Relaxed structures from a DFT study of interstitial H near the interface of Al2O3 on Ge(001)

They can include metastable forms and reference structures, such as a clean host or a free molecule. Learned potentials proposed many of the starting structures, and made any amorphous part.

A periodic cell (Al52Ge96H5O90, charge +1), relaxed in r2SCAN:
243
Lattice="11.3521 0 0 0 11.3521 0 0.9681 0.4424 29.8057" pbc="T T T"
O 8.515 8.742 0.076
Ge 5.005 10.568 0.388
Ge 2.056 1.951 0.504
Ge 4.395 4.215 0.459
Ge 7.468 1.416 0.66
Ge 10.582 4.871 0.699
Ge 1.064 6.528 0.789
Ge 7.453 7.44 0.814
Ge 9.873 9.7 0.857
Ge 3.348 0.311 1.868
Ge 5.978 2.934 1.898
Ge 0.289 3.031 1.89
Ge 3.069 5.718 1.92
Ge 5.818 8.796 1.948
Ge 8.844 5.849 2.08
Ge 0.232 8.46 2.051
Ge 8.753 0.052 2.16
Ge 1.748 10.113 3.183
Ge 10.258 1.552 3.343
Ge 4.462 7.228 3.283
Ge 1.751 4.3 3.443
Ge 7.338 4.408 3.353
Ge 4.634 1.59 3.47
Ge 7.32 9.995 3.522
Ge 10.181 7.225 3.604
Ge 0.328 0.123 4.723
Ge 3.062 8.637 4.699
Ge 8.799 2.974 4.762
Ge 5.934 5.857 4.758
Ge 5.976 0.139 4.889
Ge 3.172 2.944 4.877
Ge 0.308 5.737 4.851
Ge 8.76 8.643 4.952
Ge 1.674 1.549 6.214
Ge 4.551 4.441 6.236
Ge 10.214 4.357 6.243
Ge 1.69 7.232 6.22
Ge 4.533 9.977 6.155
Ge 10.24 10.104 6.23
Ge 7.427 1.555 6.259
Ge 7.34 7.202 6.295
Ge 2.891 11.209 7.452
Ge 6.041 3.058 7.626
Ge 11.595 8.618 7.643
Ge 8.848 0.159 7.684
Ge 0.272 2.958 7.675
Ge 3.131 5.842 7.655
Ge 8.816 5.793 7.662
Ge 5.934 8.653 7.682
H 3.962 0.708 8.397
Ge 10.236 1.566 9.124
Ge 1.705 4.408 9.07
Ge 7.44 4.407 9.115
Ge 4.537 7.239 9.092
Ge 10.198 7.214 9.111
Ge 1.635 9.988 9.119
Ge 7.393 10.082 9.079
Ge 4.808 1.799 9.327
Ge 8.823 2.974 10.546
Ge 5.998 5.841 10.468
Ge 11.657 5.819 10.535
Ge 3.115 8.636 10.502
Ge 8.784 8.653 10.526
Ge 11.666 11.503 10.505
Ge 3.069 2.994 10.562
Ge 6.091 11.508 10.617
Ge 4.582 4.426 11.849
Ge 4.51 10.093 11.877
Ge 10.23 10.115 11.89
Ge 1.693 1.513 12.018
Ge 10.267 4.358 11.957
Ge 7.356 7.226 11.96
Ge 1.707 7.273 11.976
Ge 7.492 1.584 12.071
Ge 5.946 3.05 13.327
Ge 3.184 5.798 13.277
Ge 8.836 5.79 13.326
Ge 5.874 8.681 13.306
Ge 11.629 8.767 13.35
Ge 3.148 11.434 13.409
Ge 11.564 2.871 13.462
Ge 8.987 11.516 13.453
Ge 1.814 4.317 14.643
Ge 7.362 10.098 14.609
Ge 4.661 1.496 14.736
Ge 10.201 7.313 14.688
Ge 7.46 4.341 14.783
Ge 4.478 7.232 14.769
Ge 1.633 10.159 14.922
Ge 10.14 1.65 15.172
Ge 11.767 5.88 15.834
Ge 6.457 0.493 15.993
Ge 6.266 6.073 15.991
Ge 8.563 8.581 16.032
Ge 3.117 2.796 16.108
Ge 2.764 8.367 16.164
Ge 7.913 2.493 16.386
Ge 0.572 0.453 16.575
O 7.482 7.239 16.669
O 1.493 7.058 16.827
H 11.035 5.185 16.993
O 1.776 1.915 17.087
O 6.372 3.142 17.369
O 9.101 9.515 17.376
H 5.956 11.561 17.401
O 3.572 9.145 17.465
O 3.59 3.557 17.642
O 5.779 5.856 17.715
O 8.699 2.328 18.055
O 11.715 10.999 18.082
O 6.466 9.151 18.18
Al 5.245 4.233 18.398
Al 1.834 3.151 18.575
Al 0.993 6.754 18.598
Al 6.592 7.354 18.554
Al 4.776 9.178 18.686
O 1.689 5.085 18.804
Al 7.043 2.408 18.983
O 11.403 3.058 18.976
Al 8.354 9.371 18.988
O 5.778 1.261 19.196
O 1.275 8.326 19.186
O 10.749 6.204 19.328
O 8.137 7.578 19.385
Al 11.699 9.777 19.385
Al 9.863 2.215 19.538
O 5.051 7.679 19.573
O 6.596 3.949 19.724
O 4.36 4.778 19.826
O 10.063 9.16 19.829
O 4.449 10.395 19.923
Al 11.189 4.575 20.037
O 7.699 10.649 20.043
O 2.488 3.005 20.221
Al 6.016 11.287 20.217
O 8.098 1.882 20.347
Al 2.705 4.922 20.337
Al 9.783 7.431 20.328
O 10.254 0.688 20.547
O 9.76 3.731 20.683
O 1.351 10.695 20.693
Al 5.617 4.42 21.137
O 2.95 6.571 21.084
Al 3.089 10.474 21.086
O 1.054 4.962 21.281
Al 4.522 7.494 21.266
Al 8.535 11.656 21.35
Al 8.401 3.111 21.612
Al 11.607 0.435 21.65
O 5.649 6.12 21.694
O 11.162 7.375 21.718
O 8.769 6.965 21.811
Al 2.713 2.383 21.87
Al 1.392 6.611 21.929
O 3.44 0.648 22.015
O 3.505 8.987 21.997
O 6.257 11.522 21.989
O 4.559 3.291 22.058
O 6.236 8.506 22.106
O 0.953 1.891 22.317
O 7.252 4.2 22.339
Al 7.067 6.972 22.28
O 8.809 1.66 22.575
O 8.49 10.328 22.676
Al 4.9 0.598 23.062
Al 10.03 7.092 23.053
Al 6.752 9.86 23.111
O 11.255 10.878 23.15
O 2.565 3.244 23.492
O 1.713 6.699 23.592
Al 4.286 3.454 23.807
Al 3.844 9.06 23.751
O 7.389 6.43 23.95
O 5.103 10.372 23.867
Al 0.886 2.683 24.045
Al 9.745 10.239 23.974
Al 7.106 4.573 24.1
O 10.375 5.773 24.228
O 9.991 8.443 24.177
O 4.819 1.825 24.314
Al 8.854 1.823 24.287
O 10.282 2.883 24.435
O 4.435 7.593 24.376
O 5.299 4.764 24.519
Al 1.035 10.897 24.548
O 7.363 2.749 24.583
O 2.576 10.002 24.632
Al 12.123 5.91 24.722
O 7.132 9.111 24.836
O 1.306 1.217 25.044
O 9.012 11.557 25.003
O 0.866 4.225 25.182
Al 9.927 4.391 25.396
Al 4.9 6.334 25.424
Al 7.641 7.458 25.368
O 11.207 10.055 25.581
O 8.148 4.704 25.679
Al 10.717 8.241 25.938
Al 5.159 1.465 26.055
O 12.013 6.96 26.145
O 6.564 11.726 26.19
Al 7.289 3.235 26.339
Al 6.411 9.966 26.27
O 9.042 7.624 26.409
Al 3.237 10.126 26.354
O 3.713 0.558 26.451
O 6.334 6.877 26.465
O 2.76 3.071 26.64
Al 2.112 1.419 26.739
O 3.771 5.861 26.705
Al 8.38 11.671 26.742
O 5.631 2.983 26.824
O 8.49 2.14 26.942
Al 0.913 3.821 26.956
O 2.757 8.487 26.957
O 4.873 9.587 26.967
O 10.449 4.041 27.054
O 1.686 10.95 27.222
Al 2.148 6.809 27.258
O 7.903 9.95 27.33
Al 11.254 10.561 27.426
O 11.935 2.148 27.488
Al 3.485 4.317 27.582
O 9.974 11.732 27.582
O 10.707 8.895 27.657
Al 10.137 2.264 27.764
O 1.79 5.061 27.866
Al 8.975 8.653 27.935
Al 6.389 6.812 28.268
Al 3.883 8.601 28.426
H 5.531 10.524 28.84
O 6.244 5.172 28.861
O 7.997 7.444 28.894
O 2.611 1.339 28.986
O 2.545 7.311 28.963
Al 2.131 11.02 28.985
H 10.959 5.038 29.136
O 5.245 7.772 29.077
O 11.766 10.787 29.302
O 9.622 2.591 29.441
O 3.964 3.745 29.353
O 3.291 9.9 29.462
O 7.298 0.752 29.642

A periodic cell (Al52Ge96H5O90, charge +1), relaxed in r2SCAN:
243
Lattice="11.3521 0 0 0 11.3521 0 0.9681 0.4424 29.8057" pbc="T T T"
O 8.529 8.759 0.081
Ge 5.02 10.589 0.388
Ge 2.075 1.962 0.506
Ge 4.407 4.236 0.465
Ge 7.491 1.431 0.668
Ge 10.602 4.887 0.697
Ge 1.083 6.546 0.794
Ge 7.469 7.454 0.815
Ge 9.887 9.716 0.863
Ge 3.361 0.323 1.875
Ge 5.987 2.945 1.897
Ge 0.313 3.049 1.884
Ge 3.086 5.745 1.936
Ge 5.834 8.821 1.937
Ge 8.865 5.867 2.076
Ge 0.251 8.478 2.057
Ge 8.779 0.072 2.174
Ge 1.763 10.129 3.204
Ge 10.309 1.564 3.345
Ge 7.353 4.426 3.337
Ge 4.468 7.288 3.287
Ge 1.767 4.314 3.448
Ge 4.646 1.604 3.475
Ge 7.334 10.01 3.52
Ge 10.198 7.239 3.606
Ge 8.844 3 4.728
Ge 5.958 5.912 4.715
Ge 3.086 8.69 4.747
Ge 0.369 0.145 4.757
Ge 5.976 0.139 4.89
Ge 3.172 2.943 4.884
Ge 0.327 5.756 4.854
Ge 8.778 8.661 4.951
Ge 7.487 1.549 6.196
Ge 10.231 4.37 6.24
Ge 4.549 4.509 6.166
Ge 1.704 7.248 6.231
Ge 4.53 10.047 6.232
Ge 10.257 10.116 6.237
Ge 1.729 1.536 6.275
Ge 7.353 7.218 6.287
Ge 6.224 3.241 7.424
Ge 8.851 0.16 7.692
Ge 0.276 2.955 7.667
Ge 3.135 5.842 7.666
Ge 8.831 5.81 7.655
Ge 0.261 8.637 7.653
Ge 5.937 8.652 7.675
Ge 3.072 11.388 7.66
H 5.167 2.304 8.312
Ge 10.245 1.562 9.125
Ge 1.699 4.393 9.074
Ge 7.464 4.432 9.137
Ge 4.533 7.247 9.095
Ge 10.212 7.227 9.113
Ge 1.662 10.018 9.101
Ge 7.388 10.068 9.076
Ge 4.317 1.298 9.339
Ge 8.812 2.948 10.545
Ge 5.971 5.83 10.469
Ge 11.647 5.806 10.534
Ge 3.087 8.626 10.504
Ge 8.774 8.642 10.528
Ge 11.654 11.479 10.511
Ge 3.013 2.949 10.585
Ge 6.035 11.454 10.603
Ge 4.562 4.381 11.828
Ge 4.488 10.043 11.906
Ge 10.211 10.102 11.895
Ge 7.433 1.569 12.038
Ge 10.247 4.345 11.956
Ge 7.34 7.21 11.961
Ge 1.689 7.258 11.978
Ge 1.635 1.497 12.055
Ge 5.924 3.037 13.326
Ge 3.166 5.766 13.257
Ge 8.821 5.778 13.325
Ge 5.857 8.645 13.33
Ge 11.614 8.756 13.356
Ge 3.127 11.42 13.414
Ge 8.94 11.505 13.43
Ge 11.52 2.862 13.489
Ge 1.795 4.304 14.644
Ge 7.341 10.082 14.614
Ge 4.643 1.481 14.737
Ge 10.187 7.298 14.691
Ge 7.45 4.32 14.779
Ge 4.457 7.186 14.771
Ge 1.624 10.142 14.929
Ge 10.104 1.618 15.176
Ge 11.757 5.87 15.838
Ge 6.438 0.481 15.998
Ge 6.258 6.051 15.995
Ge 8.553 8.571 16.033
Ge 3.102 2.785 16.108
Ge 2.759 8.348 16.163
Ge 7.907 2.472 16.389
Ge 0.559 0.439 16.577
O 7.466 7.23 16.667
O 1.482 7.05 16.829
H 11.029 5.172 16.999
O 1.762 1.905 17.086
O 6.368 3.133 17.371
O 9.098 9.503 17.375
H 5.924 11.537 17.397
O 3.58 9.126 17.456
O 3.579 3.544 17.642
O 5.774 5.844 17.72
O 8.694 2.32 18.058
O 11.706 10.993 18.087
O 6.469 9.146 18.185
Al 5.24 4.221 18.401
Al 1.831 3.144 18.577
Al 0.99 6.751 18.601
Al 6.591 7.345 18.554
Al 4.777 9.173 18.685
O 1.685 5.081 18.808
Al 7.042 2.405 18.988
O 11.401 3.053 18.977
Al 8.349 9.365 18.989
O 5.774 1.263 19.206
O 1.275 8.324 19.187
O 10.746 6.201 19.33
O 8.135 7.571 19.386
Al 11.696 9.773 19.39
Al 9.86 2.212 19.541
O 5.051 7.674 19.573
O 6.597 3.948 19.725
O 4.358 4.772 19.827
O 10.06 9.155 19.83
O 4.448 10.391 19.92
Al 11.19 4.572 20.038
O 7.699 10.648 20.043
O 2.487 3.001 20.223
Al 6.015 11.284 20.219
Al 2.703 4.918 20.338
Al 9.781 7.428 20.329
O 8.098 1.882 20.352
O 10.254 0.687 20.55
O 9.76 3.73 20.683
O 1.352 10.693 20.695
Al 5.618 4.42 21.138
O 2.951 6.569 21.083
Al 3.09 10.472 21.087
O 1.054 4.96 21.284
Al 4.521 7.492 21.267
Al 8.535 11.655 21.352
Al 8.403 3.111 21.615
Al 11.609 0.436 21.651
O 5.65 6.119 21.696
O 11.164 7.375 21.718
O 8.772 6.966 21.815
Al 2.717 2.381 21.871
Al 1.393 6.61 21.929
O 3.444 0.646 22.017
O 3.508 8.985 21.999
O 6.261 11.521 21.99
O 4.563 3.29 22.059
O 6.24 8.507 22.108
O 0.957 1.891 22.319
O 7.255 4.202 22.342
Al 7.069 6.972 22.283
O 8.813 1.661 22.577
O 8.494 10.33 22.678
Al 4.904 0.599 23.063
Al 10.035 7.096 23.055
Al 6.756 9.861 23.112
O 11.26 10.881 23.152
O 2.57 3.245 23.493
O 1.718 6.703 23.591
Al 4.291 3.457 23.808
Al 3.849 9.061 23.753
O 5.108 10.374 23.87
Al 0.891 2.687 24.046
O 7.391 6.433 23.953
Al 9.75 10.242 23.975
Al 7.111 4.576 24.103
O 10.382 5.779 24.232
O 9.999 8.448 24.179
O 4.827 1.827 24.314
Al 8.862 1.826 24.289
O 10.289 2.887 24.436
O 4.441 7.595 24.378
O 5.305 4.766 24.521
Al 1.042 10.901 24.549
O 7.371 2.753 24.588
O 2.582 10.007 24.634
Al 12.13 5.915 24.724
O 7.14 9.116 24.838
O 1.313 1.222 25.045
O 9.021 11.562 25.005
O 0.874 4.231 25.182
Al 9.935 4.396 25.398
Al 4.911 6.338 25.426
Al 7.65 7.463 25.37
O 11.216 10.059 25.584
O 8.156 4.709 25.681
Al 10.728 8.247 25.94
Al 5.169 1.471 26.056
O 12.025 6.967 26.147
O 6.574 11.732 26.193
Al 7.299 3.24 26.343
Al 6.421 9.973 26.272
O 9.052 7.632 26.411
Al 3.246 10.133 26.355
O 3.723 0.565 26.451
O 6.345 6.884 26.468
O 2.772 3.078 26.64
Al 2.123 1.426 26.738
O 3.783 5.869 26.709
Al 8.391 11.677 26.744
O 5.641 2.989 26.828
O 8.501 2.146 26.948
Al 0.924 3.828 26.957
O 2.766 8.495 26.961
O 4.883 9.595 26.968
O 10.459 4.047 27.055
O 1.698 10.959 27.224
Al 2.16 6.817 27.261
O 7.914 9.958 27.332
Al 11.267 10.568 27.43
O 11.947 2.156 27.489
Al 3.496 4.324 27.584
O 9.986 11.739 27.584
O 10.719 8.901 27.661
Al 10.149 2.271 27.766
O 1.801 5.068 27.868
Al 8.987 8.662 27.935
Al 6.404 6.825 28.271
Al 3.898 8.611 28.427
H 5.535 10.563 28.837
O 6.259 5.186 28.869
O 8.014 7.454 28.897
O 2.627 1.351 28.989
O 2.569 7.315 28.966
Al 2.145 11.031 28.987
H 10.976 5.055 29.135
O 5.263 7.788 29.08
O 11.779 10.798 29.305
O 9.643 2.602 29.444
O 3.979 3.761 29.357
O 3.304 9.909 29.463
O 7.322 0.766 29.65

A periodic cell (Al52Ge96H5O90, net moment 1 μB), relaxed in r2SCAN:
243
Lattice="11.3521 0 0 0 11.3521 0 0.9681 0.4424 29.8057" pbc="T T T"
O 8.528 8.757 0.077
Ge 5.049 10.589 0.395
Ge 2.084 1.973 0.504
Ge 4.409 4.242 0.456
Ge 7.514 1.424 0.653
Ge 10.597 4.882 0.709
Ge 1.07 6.553 0.783
Ge 7.468 7.455 0.827
Ge 9.886 9.714 0.872
Ge 3.381 0.336 1.859
Ge 0.302 3.031 1.891
Ge 6.031 2.961 1.853
Ge 3.087 5.774 1.911
Ge 5.837 8.816 1.965
Ge 8.863 5.861 2.089
Ge 0.245 8.473 2.069
Ge 8.772 0.067 2.188
Ge 1.775 10.126 3.2
Ge 4.47 7.272 3.319
Ge 4.729 1.598 3.424
Ge 10.277 1.57 3.381
Ge 1.741 4.355 3.415
Ge 7.354 4.42 3.356
Ge 7.333 10.004 3.546
Ge 10.193 7.233 3.624
Ge 0.305 0.077 4.742
Ge 3.383 3.152 4.697
Ge 8.794 2.979 4.78
Ge 5.965 5.891 4.763
Ge 3.079 8.683 4.756
Ge 5.989 0.139 4.919
Ge 0.318 5.754 4.883
Ge 8.763 8.639 4.976
H 2.547 2.148 5.678
Ge 1.7 7.252 6.247
Ge 4.506 10.053 6.238
Ge 7.422 1.57 6.284
Ge 10.204 4.362 6.253
Ge 4.626 4.497 6.283
Ge 7.347 7.209 6.321
Ge 10.229 10.088 6.273
Ge 1.413 1.22 6.579
Ge 8.826 0.151 7.708
Ge 5.974 2.985 7.677
Ge 11.563 2.973 7.744
Ge 3.122 5.835 7.671
Ge 8.801 5.781 7.687
Ge 0.264 8.633 7.683
Ge 5.926 8.66 7.686
Ge 3.142 11.383 7.776
Ge 4.548 1.552 9.116
Ge 1.705 4.392 9.104
Ge 7.4 4.369 9.115
Ge 4.526 7.237 9.108
Ge 10.199 7.211 9.127
Ge 1.683 9.999 9.143
Ge 7.37 10.072 9.106
Ge 10.194 1.552 9.177
Ge 3.077 2.927 10.528
Ge 5.977 5.818 10.467
Ge 3.086 8.597 10.543
Ge 8.77 8.639 10.538
Ge 11.658 11.478 10.516
Ge 5.991 0.157 10.556
Ge 8.765 2.953 10.578
Ge 11.638 5.802 10.556
Ge 4.551 4.386 11.827
Ge 4.494 10.069 11.886
Ge 10.211 10.101 11.9
Ge 1.671 1.509 12.02
Ge 10.237 4.336 11.966
Ge 1.679 7.241 12.011
Ge 7.335 7.205 11.962
Ge 7.406 1.547 12.05
Ge 5.912 3.036 13.325
Ge 3.165 5.756 13.274
Ge 8.812 5.772 13.331
Ge 5.856 8.661 13.31
Ge 11.609 8.757 13.366
Ge 3.124 11.419 13.405
Ge 8.937 11.501 13.432
Ge 11.536 2.853 13.471
Ge 7.341 10.077 14.615
Ge 4.636 1.481 14.736
Ge 1.791 4.294 14.653
Ge 10.18 7.293 14.694
Ge 7.437 4.317 14.783
Ge 4.461 7.199 14.762
Ge 1.622 10.147 14.931
Ge 10.114 1.612 15.165
Ge 11.752 5.867 15.837
Ge 6.439 0.486 15.989
Ge 6.25 6.054 15.991
Ge 8.551 8.567 16.035
Ge 3.098 2.778 16.11
Ge 2.763 8.354 16.157
Ge 7.92 2.467 16.375
Ge 0.56 0.434 16.575
O 7.458 7.23 16.684
O 1.479 7.052 16.829
H 11.03 5.177 17.007
O 1.763 1.899 17.103
O 6.366 3.134 17.379
O 9.098 9.495 17.383
H 5.93 11.516 17.382
O 3.572 9.12 17.469
O 3.573 3.545 17.649
O 5.761 5.845 17.72
O 8.696 2.324 18.058
O 11.697 10.993 18.092
O 6.47 9.151 18.193
Al 5.237 4.22 18.395
Al 6.593 7.344 18.541
Al 1.834 3.14 18.573
Al 0.983 6.754 18.591
Al 4.777 9.173 18.685
O 1.676 5.083 18.814
Al 7.041 2.412 18.981
O 11.403 3.054 18.981
Al 8.34 9.367 18.988
O 5.764 1.283 19.229
O 1.265 8.32 19.198
O 10.742 6.203 19.331
O 8.13 7.572 19.392
Al 11.689 9.773 19.387
Al 9.86 2.216 19.533
O 5.053 7.674 19.574
O 6.605 3.956 19.731
O 4.358 4.77 19.829
O 10.053 9.159 19.838
O 4.449 10.393 19.921
Al 11.193 4.575 20.033
O 7.697 10.654 20.043
O 2.485 3.004 20.225
Al 6.014 11.291 20.217
O 8.1 1.884 20.346
Al 2.701 4.919 20.335
Al 9.776 7.43 20.326
O 10.255 0.691 20.551
O 9.76 3.736 20.68
O 1.351 10.694 20.695
Al 5.617 4.422 21.135
O 2.951 6.569 21.082
Al 3.09 10.473 21.084
O 1.051 4.963 21.287
Al 4.52 7.491 21.262
Al 8.538 11.662 21.346
Al 11.61 0.438 21.649
Al 8.399 3.117 21.604
O 5.647 6.12 21.7
O 11.162 7.38 21.718
O 8.77 6.965 21.815
Al 2.721 2.383 21.87
Al 1.391 6.615 21.923
O 3.444 0.648 22.016
O 3.508 8.987 21.997
O 6.26 11.519 21.992
O 4.567 3.29 22.06
O 6.243 8.51 22.108
O 0.959 1.892 22.319
O 7.257 4.207 22.345
Al 7.067 6.974 22.281
O 8.809 1.668 22.572
O 8.496 10.336 22.674
Al 4.903 0.599 23.062
Al 10.032 7.1 23.052
Al 6.757 9.867 23.108
O 11.261 10.885 23.152
O 2.573 3.246 23.492
O 1.717 6.711 23.586
Al 4.294 3.458 23.809
Al 3.849 9.063 23.751
O 5.108 10.375 23.869
Al 0.893 2.689 24.043
O 7.392 6.436 23.953
Al 9.749 10.246 23.972
Al 7.113 4.579 24.103
O 10.38 5.781 24.227
O 9.993 8.451 24.178
O 4.831 1.829 24.313
Al 8.863 1.829 24.283
O 10.292 2.888 24.432
O 4.441 7.595 24.371
O 5.306 4.768 24.522
Al 1.042 10.905 24.55
O 7.375 2.755 24.588
O 2.584 10.014 24.629
Al 12.129 5.92 24.717
O 7.143 9.121 24.835
O 1.317 1.226 25.043
O 9.023 11.566 25.002
O 0.875 4.235 25.174
Al 9.936 4.398 25.392
Al 4.911 6.342 25.424
Al 7.652 7.468 25.368
O 11.22 10.058 25.583
O 8.159 4.712 25.679
Al 10.723 8.252 25.94
Al 5.176 1.473 26.054
O 12.02 6.972 26.138
O 6.58 11.733 26.188
Al 7.306 3.242 26.343
Al 6.426 9.975 26.271
O 3.727 0.572 26.448
O 9.051 7.635 26.414
Al 3.248 10.141 26.352
O 6.346 6.889 26.463
O 2.776 3.088 26.634
Al 2.129 1.434 26.74
O 3.78 5.877 26.703
Al 8.395 11.679 26.745
O 5.65 2.986 26.825
O 8.505 2.148 26.949
Al 0.924 3.835 26.949
O 2.768 8.5 26.941
O 10.46 4.049 27.046
O 4.884 9.598 26.958
O 1.7 10.965 27.223
Al 2.154 6.826 27.252
O 7.919 9.959 27.328
Al 11.273 10.565 27.434
O 11.953 2.162 27.477
Al 3.487 4.337 27.585
O 9.996 11.74 27.571
O 10.721 8.9 27.659
Al 10.159 2.269 27.757
O 1.794 5.079 27.855
Al 8.989 8.664 27.947
Al 6.404 6.827 28.267
Al 3.89 8.615 28.417
O 6.26 5.186 28.852
O 8.006 7.461 28.901
H 5.565 10.536 28.854
O 2.623 1.362 28.985
O 2.541 7.337 28.951
Al 2.145 11.041 28.991
H 10.973 5.044 29.147
O 5.247 7.779 29.065
O 3.973 3.779 29.341
O 11.78 10.795 29.306
O 9.68 2.585 29.437
O 3.311 9.92 29.444
O 7.356 0.751 29.624
